Simulation summary

## rhombohedral Fe4NiGa2 (R-3m, No. 166)
PBEsol+DMFT results
largest persistent d-electron local moment in the paramagnet: 2.071 μ_B
maximum instantaneous local moment of a d shell: 2.477 μ_B

## SrMg6La5 (Immm), (001) surface, 8.4 Å film
HSE06 results
remark: doubtful: it includes the strain energy of another functional's geometry
γ_surf: 0.83 J/m2

## Ba2Pt2InSnGe4 (P4mm)
PBEsol results
density of states N(E) averaged over approximately E_F ± 0.4 eV: 0.352 states/eV per atom

## trigonal SrLaIr (P3m1, No. 156), neutral V_Ir, periodic cell with 27 atoms
r2SCAN results
density of states N(E) averaged over approximately E_F ± 0.4 eV: 0.595 states/eV per atom

## orthorhombic BaSrZnP2 (Cmc21, No. 36), (100) face, 6.4 Å thick film
HSE06 results
calculated band gap E_g: 1.69 eV

## tetragonal Fe2CoPt (I-4m2, No. 119), (100) face, 3.6 Å thick film
PBEsol results
calculated band gap E_g: 0.00 eV

## tetragonal WCo2Ni (I4/mmm, No. 139), (100) face, 5.4 Å thick film
PBEsol results
γ_surf: 3.50 J/m2

## tetragonal CaY3Ag4 (P4/mmm, No. 123), neutral Ag_Y (site 2 of 3), periodic cell with 32 atoms
HISS results
density of states N(E) averaged over approximately E_F ± 0.4 eV: 0.560 states/eV per atom

## Sr8Ca (I4/mmm), (001) surface, 8.8 Å film
r2SCAN results
mean nearest-neighbour distance: 4.160 Å
extent of the slab's atomic coordinates along the surface normal: 6.063 Å
shortest interatomic distance: 4.071 Å

## orthorhombic Cd2ZnO3 (Imm2, No. 44), Sb_Cd, substitution level 1/10
SevenNet-l3i5 (machine-learned potential) results
substitutional energy: 0.18 eV

## tetragonal PbO (lead monoxide) (I4/m, No. 87), Bi_Pb, substitution level 1/12
r2SCAN results
remark: doubtful: it includes the strain energy of another functional's geometry
substitutional energy: 1.15 eV

## cubic Mg3FeO4 (Pm-3m, No. 221)
r2SCAN results
density of states N(E) averaged over approximately E_F ± 0.4 eV: 0.325 states/eV per atom
spin polarization around the Fermi energy: -99.96 %
maximum spin magnetic moment on a single atom: 3.642 μ_B
energy relative to the composition-weighted average of FeO and MgO in their Fm-3m forms: 45.70 meV per atom